formula  space group  case  theory  remark  result
C1 Nb2 Sb1  R-3m, rhombohedral  -  DFT-r2SCAN  -  near-Fermi-level density of states (DOS, window half-width ≈ 0.4 eV) 0.600 states/eV per atom
V3Cr2Ru  P4/mmm  (101) surface, 11.0 Å film  HSEsol  -  near-Fermi-level density of states (DOS, window half-width ≈ 0.2 eV) 0.556 states/eV per atom
Ge7 Sn5  P2, monoclinic  -  vdW-DF-C09  -  near-Fermi-level density of states (DOS, window half-width ≈ 0.4 eV) 0.079 states/eV per atom
Hf1 In4 Pd5  P4/mmm, tetragonal  (110) surface, 9.4 Å film  r2SCAN+SOC  doubtful  near-Fermi-level density of states (DOS, window half-width ≈ 0.2 eV) 0.394 states/eV per atom
Al1 Cu2 In1 O4  Pmma, orthorhombic  lead-for-copper substitution (site 1 of 2), 1 in 8  DFT-r2SCAN  -  substitution energy E_sub 1.23 eV
Sc5In3N8  Fmm2  -  HISS  -  theoretical largest energy gap near the Fermi level 3.089 eV; theoretical E_LUMO − E_HOMO 3.089 eV
Ni1 Pt2 W1  -  (100) surface slab, about 10 Å thick ({110} on the underlying tetragonal axes), with Pd for the outermost Ni  DFT-PBEsol  -  work function Φ 5.39 eV
nickel monotelluride  R3m, rhombohedral  free-standing 2D crystal, 1 layer  r2SCAN+rVV10+SOC  -  near-Fermi-level density of states (DOS, window half-width ≈ 0.2 eV) 0.817 states/eV per atom
Fe13 Ga1 In2  Amm2, orthorhombic  -  DFT-r2SCAN  -  ΔE_f 0.05 eV per atom
F6 Rh1 Y1  R-3, rhombohedral  manganese-for-rhodium substitution, 1 in 4  DFT-HSE06  doubtful: it relaxed to a cell whose proportions differ from the given one's by over 8%  theoretical largest energy gap near the Fermi level 2.926 eV; theoretical E_LUMO − E_HOMO 2.926 eV; total spin moment m_s of the cell 4 μB; highest spin moment of any atom 3.496 μB
As8 Ca1 Ni2 Pd2 Sr3  Cm, monoclinic  -  DFT (LDA)  -  near-Fermi-level density of states (DOS, window half-width ≈ 0.4 eV) 0.387 states/eV per atom
Ag1 Y2  P-62m, hexagonal  -  DFT (LDA)  -  near-Fermi-level density of states (DOS, window half-width ≈ 0.4 eV) 1.012 states/eV per atom
Br4 Cl2 Cs2 Po1  I4/mmm, tetragonal  (101) surface, 6.3 Å film  DFT-HSE06  -  ionization potential 6.96 eV
Be2PN3  Cmc21  Sn substituting for P, 1 in 6  DFT-r2SCAN  doubtful  theoretical largest energy gap near the Fermi level 4.900 eV
Ni2 P2 Yb1  I4/mmm, tetragonal  -  DFT-PBEsol  -  atomic volume 13.4 Å3/atom
Ge1 Hf4 In1 N2  P-6m2, hexagonal  neutral vacancy on the indium sublattice, 32-atom cell, from the pure elements  DFT-r2SCAN  -  formation energy 2.42 eV
Ga2 Pd1 Rh1 Sc4  R-3m, rhombohedral  -  HISS  -  near-Fermi-level density of states (DOS, window half-width ≈ 0.4 eV) 0.428 states/eV per atom
As4 B1 Ga7 Sb4  P1, triclinic  neutral vacancy on the gallium sublattice (site 1 of 7), 32-atom cell, from the pure elements  optB88-vdW  doubtful: it includes the strain energy of another functional's geometry  formation energy 0.90 eV
Ca3 Cu4 Sr1  P3m1, trigonal  (11-20) surface, 8.3 Å film  HISS  doubtful  near-Fermi-level density of states (DOS, window half-width ≈ 0.2 eV) 0.506 states/eV per atom
Br5 P1 Rb2  -  (100) surface slab, about 12 Å thick (on the ordered crystal's own axes), with I for the outermost Br  HSE12s  -  ionization potential 6.19 eV
S3 Sc2 Y1  P-3m1, trigonal  (10-10) surface, 12.9 Å film  DFT-HSE06  -  near-Fermi-level density of states (DOS, window half-width ≈ 0.2 eV) 0.403 states/eV per atom
Hf3 S2 Se6 Ti1  C2/m, monoclinic  -  r2SCAN+D3(BJ)  -  a-axis lattice constant 13.81 Å; b-axis lattice constant 3.673 Å; c-axis lattice parameter 12.72 Å
Ca2 O4 Pt1  Pbam, orthorhombic  (100) surface, 14.3 Å film  DFT-HSE06  -  theoretical E_g^dir 1.703 eV
Se4 Te1 V1  C2/m, monoclinic  free-standing 2D crystal, 3 layers  HSE06+D3(BJ)  -  magnetic moment 0.17 μB per atom